Compound & Symmetry & System & Functional & Remark & Result & experiment \\
\hline
ScNbO4 & I41/a & - & MACE-MPA-0 (machine-learned potential) & - & single-crystal elastic constant C11 301.9 GPa; single-crystal elastic constant C12 134.9 GPa; single-crystal elastic constant C13 63.02 GPa; single-crystal elastic constant C33 184.3 GPa; single-crystal elastic constant C44 -4.44 GPa; highest Γ-point phonon frequency of the simulation cell 757.7 cm⁻¹ & - \\
Hf$_4$S$_2$Se$_3$Te$_3$ & P3m1 & $\mathrm{Te_{Se}}^{×}$ defect (site 2 of 3), pure-element reservoirs, 36-atom supercell & MACE-MPA-0 (machine-learned potential) & doubtful: it includes the strain energy of another functional's geometry & formation energy E$_f$ 0.98 eV & - \\
zinc-blende AlSb (110) surface & - & slab thickness = 8.8 Å & HSE06 hybrid DFT & - & calculated min. direct gap 1.940 eV & bulk AlSb (F-43m): smallest direct gap 2.2 eV (Gamma-point gap) \\
InGaAlP$_3$ (010) surface & Imm2 & slab thickness = 6.0 Å & optB88-vdW & - & calculated min. direct gap 0.826 eV & - \\
GeSb2Te4 & R3m & Ag substituting for Ge, 1 in 4 & SevenNet-0 (machine-learned potential) & doubtful: it includes the strain energy of another functional's geometry & substitution energy E$_{sub}$ 0.33 eV & - \\
beta-Si3N4 & P63/m & (0001) surface, 4.4 Å film & HSE06@PBE & - & valence band maximum below the vacuum level 6.74 eV & - \\
W$_3$Mo$_2$C$_2$P$_3$ & P3m1 & - & r2SCAN meta-GGA & - & a-axis length 3.087 Å; lattice parameter c 15.47 Å & - \\
ordered Hf$_{0.5}$Zr$_{0.5}$C & R$\bar{3}$m & - & r2SCAN meta-GGA & - & volume 12.8 Å³ per atom & - \\